First-principles data

| crystal | space group | theory | result |
|---|---|---|---|
| Ca₂FeAlAsO₃ | P4/nmm | r2SCAN meta-GGA | bulk modulus 111 GPa |
| AgCoAsO₄ | I4̄ | r2SCAN+U | shear modulus 12.1 GPa; Young's modulus 34.1 GPa; Poisson ratio 0.41; density 4.73 g/cm³; hydrostatic bulk modulus 61.2 GPa; universal anisotropy index 1.4 |
| Ba₂Bi₂O₂Se₃ | C2/m | GW (G₀W₀@r2SCAN) | calculated least direct gap 2.26 eV; quasiparticle weight at valence top 0.76; quasiparticle weight at conduction bottom 0.79; calculated band gap with spin-orbit coupling 1.77 eV; calculated least direct gap with spin-orbit coupling 1.77 eV |
| tetragonal BaTiO₃ | P4mm | r2SCAN meta-GGA | mean Bader charge (Ba) 1.58 e; mean Bader charge (Ti) 2.30 e; mean Bader charge (O) -1.29 e |
| beta-Tl₄CrI₆ | - | r2SCAN+U+rVV10 | elastic constant (C44) 13.7 GPa; elastic constant (C55) 11.5 GPa; elastic constant (C66) 7.3 GPa |
| Y₄GeAs₃ | Pm3̄m | r2SCAN meta-GGA | band centre from the Fermi level (filled shells, As 4s) -10.02 eV; electrons per atom (filled shells, As 4p) 4.0; band centre from the Fermi level (filled shells, As 4p) -1.93 eV |
| SrTiNbIr₂ | I4̄m2 | r2SCAN meta-GGA | quadrupole coupling size (Ti) 31.5 MHz; highest NQR line (Ti) 6.75 MHz; field gradient Vzz (Nb) 9.80 ×10²¹ V/m²; field gradient's asymmetry (Nb) 0.00; quadrupole coupling size (Nb) 75.9 MHz; highest NQR line (Nb) 12.6 MHz |
| Ca₄ScAg₅ | P4/mmm | r2SCAN meta-GGA | mean Bader charge (Ca) 1.33 e; mean Bader charge (Sc) 1.53 e; mean Bader charge (Ag) -1.37 e |
| TaAu₃ | P4/mmm | r2SCAN meta-GGA | states at Fermi level with spin-orbit coupling 0.54 per eV per atom |
| ZrNiZn₂ | Pmmn | r2SCAN meta-GGA | bulk modulus 131 GPa |
| K₃SeF₇ | P4/mbm | r2SCAN meta-GGA | mean Bader basin volume (K) 19.8 Å³; mean Bader basin volume (Se) 9.3 Å³; mean Bader basin volume (F) 15.8 Å³ |
| BaMn₄Sb₁₂ | Im3̄ | r2SCAN+rVV10 | shear modulus 31.3 GPa; Young's modulus 75.6 GPa; Poisson ratio 0.21; density 6.84 g/cm³; hydrostatic bulk modulus 43.0 GPa; universal anisotropy index 0.18 |